Calculated properties

optB88-vdW//rev-vdW-DF2 predicts that NH2 adsorbed on the Ru(0001) surface with 1.9 preadsorbed acetylacetonate ligands per nm² (1.59 nm² cell, acac: acetylacetonate) (remark: the same calculation in rev-vdW-DF2 missed its lab check on clean surfaces) has a formation energy relative to NH3(g) and H2(g) of -0.75 eV. r2SCAN meta-GGA gives N on O's site in amorphous In-Ga-Zn oxide (In:Ga:Zn = 10:1:1) (at an O site originally bonded to In at 2.15 Å, In at 2.15 Å, In at 2.21 Å, In at 2.21 Å, Fermi level at the conduction band minimum, against ½N2 and ½O2) (remark: a learned potential made the glass; not checked against measurements, and a related check on crystals missed; one site in one model) a charged-state formation energy (q = +1) of 5.85 eV and a charged-state formation energy (q = -1) of 4.17 eV. r²SCAN+rVV10//rev-vdW-DF2 gives Mo(CH3C(CH2)(CH3)N)((CH3)3CN)(N(CH3)2)2 adsorbed on Mo(321) (remark: the same calculation in rev-vdW-DF2 missed its lab check; some starts fell apart, so it may be short-lived) an E_f (vs. Mo(s), CH4(g), NH3(g), H2(g)) of 6.20 eV. r2SCAN meta-GGA gives F_O in low-density a-InGaZnO4 (4.75 g/cm³) (at an O site originally bonded to Ga at 1.88 Å, Zn at 2.01 Å, In at 2.26 Å, In at 2.45 Å, Fermi level at the conduction band minimum, against ½F2 and ½O2) (remark: a learned potential made the glass; not checked against measurements; one site in one model) a charged-state formation energy (q = +1) of -0.77 eV and a charged-state formation energy (q = -1) of -0.22 eV. r²SCAN+rVV10//rev-vdW-DF2 gives the BN(C(CH3)(NCH(CH3)2))(CH(CH3)2) surface species on Cu(111) (remark: the same calculation in rev-vdW-DF2 missed its lab check) a formation energy w.r.t. BH3(g) + NH3(g) + CH4(g) + H2(g) of 5.47 eV. rev-vdW-DF2 gives CH2C(CH2)N on Ni/Si-terminated NiSi(111) (remark: this method missed its lab check; the surface itself rearranges) a formation energy referenced to gas-phase CH4, NH3 and H2 of 2.02 eV. optB88-vdW//rev-vdW-DF2 gives CH2C(CH)N adsorbed on Si-terminated CoSi2(111) (remark: the same calculation in rev-vdW-DF2 missed its lab check) a formation energy referenced to gas-phase CH4, NH3 and H2 of 3.44 eV. r2SCAN meta-GGA gives interstitial H near the interface of amorphous HfO2 on amorphous Al2O3 (0.8 Å into the amorphous Al2O3 from interface 2, bonded to 1 O at charge +1, bonded to 2 Hf at charge -1, Fermi level at the VBM of amorphous HfO2, against H2 molecules) (remark: one site in one model; the H stays a proton, with its electrons on the stack's own atoms; a charge may be bound only by the small cell; not checked against measurements) a ΔHf (q = 0) of 2.05 eV. HISS gives H_i near the a-HfO2/a-InGa3Zn2O8 interface (4.9 Å into the amorphous InGa3Zn2O8 from interface 1, bonded to 1 O at charge +1, bonded to 1 Ga + 1 Zn at charge -1, Fermi level at the VBM of amorphous InGa3Zn2O8, against H2 molecules) (remark: one site in one model; not checked against measurements) a ΔHf (q = -1) of 4.54 eV. RPBE//rev-vdW-DF2 predicts that CHC(O)CCHCHC on the (211) surface of rhodium (remark: the same calculation in rev-vdW-DF2 missed its lab check) has a formation energy referenced to gas-phase CH4, H2O and H2 of 8.72 eV. HISS gives the self-trapped-hole peroxide state (q = +2) in a-In-Ga-Zn-O with In:Ga:Zn = 2:1:2 (on atoms within a few Å of an O site at the top of the valence band, originally bonded to Zn at 1.85 Å, Zn at 1.90 Å, In at 2.11 Å, Fermi level at the conduction band minimum, against the perfect film) (remark: a learned potential made the glass; not checked against measurements, and a related check on crystals missed; one site in one model) a charged-state formation energy (q = +2) of 3.35 eV. rev-vdW-DF2 gives SiCl2OCH(CH2N(CH3)2)(CH3) adsorbed on Si-terminated NiSi2(111) (remark: this method missed its lab check) a formation energy (against CH4(g), NH3(g), H2O(g), SiH4(g), HCl(g) and H2(g)) of 0.42 eV.